First-principles data

Al1 Y2 [Pnma, orthorhombic] by r²SCAN → σ_abs/V for a small spherical nanoparticle in water at λ = 400–700 nm 18 μm²/μm³, σ_abs/V for a small spherical nanoparticle in water at λ = 700–1350 nm 5.6 μm²/μm³
Rh1 Ru1 Sc6 [I4/mmm, tetragonal] by r²SCAN → σ_abs/V for a small spherical nanoparticle in water at λ = 400–700 nm 18 μm²/μm³, σ_abs/V for a small spherical nanoparticle in water at λ = 700–1350 nm 7.5 μm²/μm³
Ir2 Ni1 Zn5 [I4/mmm, tetragonal] by r²SCAN → σ_abs/V for a small spherical nanoparticle in water at λ = 400–700 nm 24 μm²/μm³, σ_abs/V for a small spherical nanoparticle in water at λ = 700–1350 nm 4.3 μm²/μm³
Pt1 Si3 Y3 [C2/m, monoclinic] by r²SCAN → σ_abs/V for a small spherical nanoparticle in water at λ = 400–700 nm 14 μm²/μm³, σ_abs/V for a small spherical nanoparticle in water at λ = 700–1350 nm 7.4 μm²/μm³
N5 Nb1 Ti4 [C2/m, monoclinic] by r²SCAN → σ_abs/V for a small spherical nanoparticle in water at λ = 400–700 nm 47 μm²/μm³, σ_abs/V for a small spherical nanoparticle in water at λ = 700–1350 nm 1.4 μm²/μm³
Y2Pt4Ga3Ge [P-4m2] by r²SCAN → σ_abs/V for a small spherical nanoparticle in water at λ = 400–700 nm 22 μm²/μm³, σ_abs/V for a small spherical nanoparticle in water at λ = 700–1350 nm 5.2 μm²/μm³
Al2 Ba3 Mg7 [R-3m, rhombohedral] by r²SCAN → σ_abs/V for a small spherical nanoparticle in water at λ = 400–700 nm 19 μm²/μm³, σ_abs/V for a small spherical nanoparticle in water at λ = 700–1350 nm 5.4 μm²/μm³
B12 K1 Np1 [Fm-3m, cubic] by r²SCAN → σ_abs/V for a small spherical nanoparticle in water at λ = 400–700 nm 7.5 μm²/μm³, σ_abs/V for a small spherical nanoparticle in water at λ = 700–1350 nm 2.7 μm²/μm³
Ag2 Ca1 Ga1 [Pnma, orthorhombic] by r²SCAN → σ_abs/V for a small spherical nanoparticle in water at λ = 400–700 nm 18 μm²/μm³, σ_abs/V for a small spherical nanoparticle in water at λ = 700–1350 nm 4.5 μm²/μm³
Ca1 Ga6 Sc2 [P6/mmm, hexagonal] by r²SCAN → σ_abs/V for a small spherical nanoparticle in water at λ = 400–700 nm 13 μm²/μm³, σ_abs/V for a small spherical nanoparticle in water at λ = 700–1350 nm 5.2 μm²/μm³
PdSnBi [F-43m] by r2SCAN+rVV10 → σ_abs/V for a small spherical nanoparticle in water at λ = 400–700 nm 17 μm²/μm³, σ_abs/V for a small spherical nanoparticle in water at λ = 700–1350 nm 3.7 μm²/μm³
Ba1 In1 Ni1 [C2/m, monoclinic] by r²SCAN → σ_abs/V for a small spherical nanoparticle in water at λ = 400–700 nm 25 μm²/μm³, σ_abs/V for a small spherical nanoparticle in water at λ = 700–1350 nm 6.6 μm²/μm³
Cu4 Rh1 Sc5 [P4/mmm, tetragonal] by r²SCAN → σ_abs/V for a small spherical nanoparticle in water at λ = 400–700 nm 25 μm²/μm³, σ_abs/V for a small spherical nanoparticle in water at λ = 700–1350 nm 8.2 μm²/μm³
Pt1 Y2 Zn2 [C2/m, monoclinic] by r²SCAN → σ_abs/V for a small spherical nanoparticle in water at λ = 400–700 nm 25 μm²/μm³, σ_abs/V for a small spherical nanoparticle in water at λ = 700–1350 nm 5.5 μm²/μm³
Ca2Zn15Ga2 [R-3m] by r²SCAN → σ_abs/V for a small spherical nanoparticle in water at λ = 400–700 nm 8.0 μm²/μm³, σ_abs/V for a small spherical nanoparticle in water at λ = 700–1350 nm 3.2 μm²/μm³
Au1 Ca3 Ni1 [C2/m, monoclinic] by r²SCAN → σ_abs/V for a small spherical nanoparticle in water at λ = 400–700 nm 38 μm²/μm³, σ_abs/V for a small spherical nanoparticle in water at λ = 700–1350 nm 6.4 μm²/μm³
Ag2 Ba2 Zn3 [C2/m, monoclinic] by r²SCAN → σ_abs/V for a small spherical nanoparticle in water at λ = 400–700 nm 29 μm²/μm³, σ_abs/V for a small spherical nanoparticle in water at λ = 700–1350 nm 5.8 μm²/μm³
InW3Te3 [P63/m] by r2SCAN+rVV10 → σ_abs/V for a small spherical nanoparticle in water at λ = 400–700 nm 7.0 μm²/μm³, σ_abs/V for a small spherical nanoparticle in water at λ = 700–1350 nm 1.2 μm²/μm³
Au1 In1 P2 [C2/m, monoclinic] by r²SCAN → σ_abs/V for a small spherical nanoparticle in water at λ = 400–700 nm 18 μm²/μm³, σ_abs/V for a small spherical nanoparticle in water at λ = 700–1350 nm 6.0 μm²/μm³
Nb1 Ru5 Ti4 [P4/mmm, tetragonal] by r²SCAN → σ_abs/V for a small spherical nanoparticle in water at λ = 400–700 nm 6.5 μm²/μm³, σ_abs/V for a small spherical nanoparticle in water at λ = 700–1350 nm 3.5 μm²/μm³
Na1 Ni4 P3 [P4/mmm, tetragonal] by r²SCAN → σ_abs/V for a small spherical nanoparticle in water at λ = 400–700 nm 24 μm²/μm³, σ_abs/V for a small spherical nanoparticle in water at λ = 700–1350 nm 6.3 μm²/μm³
La1 Mn1 Si2 [Cmcm, orthorhombic] by r²SCAN → σ_abs/V for a small spherical nanoparticle in water at λ = 400–700 nm 15 μm²/μm³, σ_abs/V for a small spherical nanoparticle in water at λ = 700–1350 nm 5.2 μm²/μm³
Au1 Pt2 Sc3 [P4/mmm, tetragonal] by r²SCAN → σ_abs/V for a small spherical nanoparticle in water at λ = 400–700 nm 31 μm²/μm³, σ_abs/V for a small spherical nanoparticle in water at λ = 700–1350 nm 5.5 μm²/μm³
Al1 Ir1 Sc4 Zn2 [R-3m, rhombohedral] by r²SCAN → σ_abs/V for a small spherical nanoparticle in water at λ = 400–700 nm 16 μm²/μm³, σ_abs/V for a small spherical nanoparticle in water at λ = 700–1350 nm 5.8 μm²/μm³
Al2 Ni6 Tb3 [Im-3m, cubic] by r²SCAN → σ_abs/V for a small spherical nanoparticle in water at λ = 400–700 nm 18 μm²/μm³, σ_abs/V for a small spherical nanoparticle in water at λ = 700–1350 nm 4.4 μm²/μm³
Ba1 Sr1 Zn2 [P4/mmm, tetragonal] by r²SCAN → σ_abs/V for a small spherical nanoparticle in water at λ = 400–700 nm 38 μm²/μm³, σ_abs/V for a small spherical nanoparticle in water at λ = 700–1350 nm 6.9 μm²/μm³
Al1 Mg1 Y1 [P-62m, hexagonal] by r²SCAN → σ_abs/V for a small spherical nanoparticle in water at λ = 400–700 nm 16 μm²/μm³, σ_abs/V for a small spherical nanoparticle in water at λ = 700–1350 nm 3.4 μm²/μm³
Hg3 Os1 Sc4 [P4/mmm, tetragonal] by r²SCAN → σ_abs/V for a small spherical nanoparticle in water at λ = 400–700 nm 15 μm²/μm³, σ_abs/V for a small spherical nanoparticle in water at λ = 700–1350 nm 7.7 μm²/μm³
Ca1 Sb1 [P-62m, hexagonal] by r2SCAN+rVV10 → σ_abs/V for a small spherical nanoparticle in water at λ = 400–700 nm 12 μm²/μm³, σ_abs/V for a small spherical nanoparticle in water at λ = 700–1350 nm 1.7 μm²/μm³
Al4 Au2 Ca1 Si1 [P4/nmm, tetragonal] by r²SCAN → σ_abs/V for a small spherical nanoparticle in water at λ = 400–700 nm 13 μm²/μm³, σ_abs/V for a small spherical nanoparticle in water at λ = 700–1350 nm 8.2 μm²/μm³
Fe2 Ir3 Zn1 [P4/mmm, tetragonal] by r²SCAN → σ_abs/V for a small spherical nanoparticle in water at λ = 400–700 nm 9.5 μm²/μm³, σ_abs/V for a small spherical nanoparticle in water at λ = 700–1350 nm 4.4 μm²/μm³
Au5 Cu5 Zn2 [C2/m, monoclinic] by r²SCAN → σ_abs/V for a small spherical nanoparticle in water at λ = 400–700 nm 29 μm²/μm³, σ_abs/V for a small spherical nanoparticle in water at λ = 700–1350 nm 1.4 μm²/μm³